Calculated properties

According to r²SCAN+rVV10, Pb(Ge) in germanium monosulfide (GeS) (#11) (6.25% Pb doping) (remark: doubtful: the cells may differ in a second way, such as a distortion that only some of them made, so their differences needn't come from the stated change) has a calculated widest gap in the density of states around EF of 0.765 eV and a calculated energy gap between occupied and unoccupied states of 0.765 eV. Experiment gives undoped GeS (orthorhombic) a band gap of 1.6 eV (indirect).

According to HSE06, V(As)× (site 5 of 8) in ordered Ga₀.₃₇₅Al₀.₆₂₅As (#6) (64-atom host supercell) has a calculated widest gap in the density of states around EF of 1.210 eV and a calculated energy gap between occupied and unoccupied states of 0.000 eV.

At the r²SCAN+D3(BJ) level, Ba2CuSi2O7 (P-421m) shows a calculated widest gap in the density of states around EF of 2.233 eV and a calculated energy gap between occupied and unoccupied states of 1.277 eV.

According to CAM-B3LYP, Lu(Sc) in LiScPdGe (#216) (12.5% Lu doping) (remark: doubtful: differences from other cells or methods may come from unequal k-meshes, smearings or other settings) has a calculated widest gap in the density of states around EF of 2.854 eV and a calculated energy gap between occupied and unoccupied states of 2.854 eV.